Calculations on BaGeS2 [Pm] with DFT-PBEsol yield an electron effective mass of 0.72 m_0. With DFT-PBEsol, we obtain for TaScN2O [Ima2] an electron effective mass of 0.39 m_0. Calculations on HfBa2Se4 [I4/mmm] with GLLB-SC yield an electron effective mass of 0.26 m_0. With r²SCAN+rVV10, we obtain for Pb4MgTe2S2Se [C2/m] an electron effective mass of 0.21 m_0. With r²SCAN+D3(BJ), we obtain for CdAsSe3 [R-3] an electron effective mass of 0.20 m_0. Calculations on AlGa2B2Sb5 [R3m] with HISS yield an electron effective mass of 0.20 m_0. With DFT (r2SCAN), we obtain for Zn2CdSe2Te [Cmc2_1] an electron effective mass of 0.11 m_0. Calculations on TiAg4Te4 [I-42m] with DFT-PBEsol yield an electron effective mass of 0.99 m_0. With DFT (r2SCAN), we obtain for GaCuC4PN3 [R3m] (remark: doubtful) an electron effective mass of 2.01 m_0. Calculations on KNa4I5 [Immm] with DFT (r2SCAN) yield an electron effective mass of 0.30 m_0. With DFT (LDA), we obtain for PbIn2GeI4Br2 [Cm] an electron effective mass of 0.31 m_0. With r²SCAN+D3(BJ), we obtain for ZrSn2S4Se2 [P3m1] an electron effective mass of 0.54 m_0. With DFT (r2SCAN), we obtain for Cs2SrZn2Se2S2 [C2/m] an electron effective mass of 0.27 m_0. With GAM, we obtain for Ca3AsF3 [P2_1/m] an electron effective mass of 0.43 m_0. Calculations on Bi2Au3NaKCs [R3m] with LDA (VWN) yield an electron effective mass of 0.14 m_0. Calculations on Cu2NaPSe2S2 [Fmm2] with DFT-PBEsol yield an electron effective mass of 0.20 m_0. Calculations on YHSeS [Pm] with optB88-vdW yield an electron effective mass of 1.14 m_0. Calculations on HgAg2GeS2Te2 [C2] with mBJ yield an electron effective mass of 0.14 m_0. Calculations on PbIn2HgCl4 [C2/m] with DFT (r2SCAN) yield an electron effective mass of 0.41 m_0. With DFT-PBEsol, we obtain for ZnCaBa2C4O12 [Pm] an electron effective mass of 1.00 m_0. With DFT (r2SCAN), we obtain for CuLaO2 [P6_3/mmc] an electron effective mass of 0.85 m_0. With HSEsol, we obtain for Ga6P3SbAs2 [Cm] an electron effective mass of 0.14 m_0. Calculations on YIn2AlN4 [Cmmm] with DFT-PBEsol yield an electron effective mass of 0.12 m_0. With rVV10, we obtain for Hg2MgCl6 [C2/m] an electron effective mass of 0.38 m_0. With TASK, we obtain for CsNaLi2Te2 [P4mm] an electron effective mass of 0.38 m_0. With DFT (r2SCAN), we obtain for Y3LaCa3O9 [R3] an electron effective mass of 0.54 m_0. With r²SCAN+rVV10+SOC, we obtain for HfZrSnS6 [Cm] an electron effective mass of 0.58 m_0. Calculations on GaB2P3 [P3m1] with DFT (r2SCAN) yield an electron effective mass of 0.33 m_0. Calculations on ZnCdMg2S4 [P-42m] with DFT (r2SCAN) yield an electron effective mass of 0.23 m_0. With DFT (r2SCAN), we obtain for ZnPb2S3 [C2/m] an electron effective mass of 0.26 m_0. With TASK, we obtain for Ga2CuLiSe4 [I-4] an electron effective mass of 0.22 m_0. Calculations on AlIn2As2Sb [I-4m2] with DFT (r2SCAN) yield an electron effective mass of 0.04 m_0.